{"compound": "CdSnSSe", "space_group": "Pmm2", "system": "under 4 GPa pressure", "method": "DFT (LDA)", "average DOS within approximately ±0.2 eV of the Fermi level [states/eV per atom]": 0.270}
{"compound": "Nb2CSe2", "space_group": "R-3m", "method": "RPA@r2SCAN", "E_f [eV per atom]": -0.89}
{"compound": "AuBGeS4", "space_group": "I-4", "method": "WC", "theoretical bandgap energy [eV]": 1.20}
{"compound": "Ca2Ag7AuP4", "space_group": "Pm", "system": "biaxially strained by +1.2% in the (001) plane", "method": "DFT-PBEsol", "average DOS within approximately ±0.4 eV of the Fermi level [states/eV per atom]": 0.175, "E_strain [meV per atom]": 2.215, "average in-plane stress (tensile positive) [GPa]": 1.700}
{"compound": "Ba3OS2", "space_group": "P-3m1", "system": "P3m1-ordered, unlike-pair fraction 17%", "method": "DFT-PBEsol", "cell volume per atom [A^3/atom]": 27.6}
{"compound": "NaBe4As3", "space_group": "P4/mmm", "method": "DFT-PBEsol", "E_f [eV per atom]": -0.20}
{"compound": "Na2BaSrB2O6", "space_group": "Cm", "system": "+2% biaxial strain in the (100) plane", "method": "DFT-HSE06", "unit-cell edge length a [angstrom]": 9.272, "lattice parameter b [angstrom]": 5.596, "c-axis lattice parameter [angstrom]": 6.284, "density ρ [g/cm3]": 4.028, "average nearest-neighbor distance [angstrom]": 1.756, "shortest bond length from Ba to its first coordination sphere [angstrom]": 2.711}
{"compound": "FeCoMn", "space_group": "Pnma", "system": "+2% uniaxial strain along [010], other dimensions held", "method": "DFT-HSE06", "theoretical bandgap energy [eV]": 0.00}
{"compound": "CdSn4S2Te3", "space_group": "I4/mmm", "system": "in the PbSn4S2Te3 lattice", "method": "DFT-PBEsol", "average DOS within approximately ±0.2 eV of the Fermi level [states/eV per atom]": 0.247}
{"compound": "Al2Ga2N3As", "space_group": "P3m1", "system": "uniaxially strained by -1.2% along [0001]", "method": "PET-OMat-S (machine-learned potential)", "cell volume per atom [A^3/atom]": 13.6}
{"compound": "Nb2O5", "space_group": "P-1", "method": "HSE06+D3", "theoretical bandgap energy [eV]": 4.21, "experimental value": "Nb2O5 (U3O8 type): band gap 3.3 eV"}
{"compound": "Ni3Co3Ga2", "space_group": "Pmmm", "system": "biaxially strained by +1.2% in the (001) plane", "method": "DFT-HSE06", "remark": "doubtful: it relaxed to a cell whose proportions differ from the given one's by over 8%", "net magnetic moment μ [Bohr magnetons per atom]": 0.86}
{"compound": "PbLiSeF", "space_group": "P4/nmm", "method": "WC", "shear modulus (VRH average) [GPa]": 24.34, "VRH Young's modulus [GPa]": 63.41, "elastic stiffness constant C11 [GPa]": 96.12, "elastic stiffness constant C12 [GPa]": 37.40, "elastic stiffness constant C13 [GPa]": 39.21}
{"compound": "W2S3", "space_group": "P2_1/m", "system": "biaxially strained by +1% in the (001) plane", "method": "rSCAN", "theoretical bandgap energy [eV]": 0.00}
{"compound": "ordered AgBa0.5Sr0.25Ca0.25Bi", "space_group": "C2/m", "method": "PBEsol+D3", "theoretical bandgap energy [eV]": 0.00}
{"compound": "NaSrRhF6", "space_group": "P312", "system": "biaxially strained by +2.4% in the (0001) plane", "method": "PBEsol+DMFT", "maximum long-time d-shell magnetic moment in the paramagnetic phase [Bohr magnetons]": 0.024, "largest unscreened (instantaneous) d-shell local moment [Bohr magnetons]": 0.779}